formula  case  functional  remark  result
NH2/NH-terminated amorphous Si3N4 (4.3 NH2/nm², 4.3 NH/nm²)  reaction N-H* + MoO2Cl2 → N-MoO2Cl* + HCl at a full inhibitor layer of butanoic acid (bound by nPrCOOH + NH2* → C4H7O2* + NH3; 4.3 per nm²), 1.16 nm² cell, gas at 10 Pa  transition-state theory on r2SCAN+rVV10  not checked against measurements; its edge-sharing tetrahedra may be unusually reactive; one patch of a glass that a learned potential made; the slab has a lower form; with estimated vibrations  Arrhenius activation energy of the reaction from the adsorbed state (400 °C) 1.50 eV; log10 of the prefactor of the reaction from the adsorbed state in s⁻¹ (400 °C) 13.2; log10 of the rate constant of the reaction from the adsorbed state in s⁻¹ (400 °C) 2.0; log10 of the reverse rate constant in s⁻¹ (400 °C) 7.6; Arrhenius activation energy of desorption of the gaseous product (400 °C) 0.49 eV; log10 of the prefactor of desorption of the gaseous product in s⁻¹ (400 °C) 15.3
methylated amorphous SiO2 (a model of SiOCH), with 2.8 Si-CH3 and 1.4 OH per nm²  reaction OH* + nPrCOOH → C4H7O2* + H2O (nPrCOOH = butanoic acid), 1.45 nm² cell, gas at 10 Pa  transition-state theory on rev-vdW-DF2//r2SCAN+rVV10  this method missed its lab check on sticking probabilities; one patch of a glass that a learned potential made; the slab may have a lower form  Arrhenius activation energy of the reaction from the adsorbed state (250 °C) 0.76 eV; log10 of the rate constant of the reaction from the adsorbed state in s⁻¹ (250 °C) 4.8; log10 of the reverse rate constant in s⁻¹ (250 °C) 8.7; log10 of the reaction probability per collision (250 °C) -5.3